crystal, space group, functional, result
TiSrBaO₄, "I4mm, tetragonal", r²SCAN, nearest neighbours (Ti–O) 1.96 Å; nearest neighbours (Ba–O) 2.60 Å; nearest neighbours (Sr–O) 2.65 Å
CeCsP₄O₁₂, "P2₁, monoclinic", r2SCAN+U, nearest neighbours (P–O) 1.47 Å; nearest neighbours (Ce–O) 2.41 Å; nearest neighbours (Cs–O) 3.03 Å
Y5MgIn4, P4/mmm, r²SCAN, nearest neighbours (Y–In) 3.23 Å; nearest neighbours (Y–Mg) 3.26 Å
Sr2Mg12In7, P-3, r²SCAN, nearest neighbours (Mg–In) 2.93 Å; nearest neighbours (Sr–In) 3.52 Å
CuRhNi, "P3m1, trigonal", r²SCAN, nearest neighbours (Ni–Cu) 2.50 Å; nearest neighbours (Ni–Rh) 2.54 Å
Ni₂MoB₄, "Immm, orthorhombic", r²SCAN, nearest neighbours (B–B) 1.77 Å; nearest neighbours (Ni–B) 2.07 Å; nearest neighbours (Mo–B) 2.35 Å
PdBaO₃, "R-3m, rhombohedral", r²SCAN, nearest neighbours (Pd–O) 1.99 Å; nearest neighbours (Ba–O) 2.88 Å
Cs2CrI4, I4/mmm, r2SCAN+U+rVV10, nearest neighbours (Cr–I) 2.83 Å; nearest neighbours (Cs–I) 3.80 Å
Mn₂YCaO₆, "Pmc2₁, orthorhombic", r2SCAN+U, nearest neighbours (Mn–O) 1.91 Å; nearest neighbours (Y–O) 2.28 Å; nearest neighbours (Ca–O) 2.31 Å
NiSbO₉P₂, "Pnma, orthorhombic", r2SCAN+U, nearest neighbours (P–O) 1.52 Å; nearest neighbours (Ni–O) 1.85 Å; nearest neighbours (Sb–O) 1.92 Å
TiSc₃As₄, "Cmmm, orthorhombic", r²SCAN, nearest neighbours (Ti–As) 2.64 Å; nearest neighbours (Sc–As) 2.69 Å
ordered Ba₂.₅Sr₀.₅Sb₂, "C2/m, monoclinic", r2SCAN+rVV10, nearest neighbours (Ba–Sb) 3.40 Å; nearest neighbours (Sr–Sb) 3.53 Å
BiGaIn₂, "P2₁/m, monoclinic", r2SCAN+rVV10, nearest neighbours (Ga–Bi) 2.98 Å; nearest neighbours (In–Ga) 3.02 Å
ZnY₈Te₄S₃, "R-3m, rhombohedral", r2SCAN+rVV10, nearest neighbours (Y–S) 2.77 Å; nearest neighbours (Y–Zn) 2.79 Å; nearest neighbours (Y–Te) 3.09 Å
RbHC4O4Cl6, C2/c, r2SCAN+rVV10, nearest neighbours (H–O) 1.21 Å; nearest neighbours (C–O) 1.22 Å; nearest neighbours (C–C) 1.57 Å; nearest neighbours (C–Cl) 1.77 Å; nearest neighbours (Rb–O) 2.88 Å
Sr2Mg2Bi3, C2/m, r2SCAN+rVV10, nearest neighbours (Mg–Bi) 2.89 Å; nearest neighbours (Sr–Bi) 3.37 Å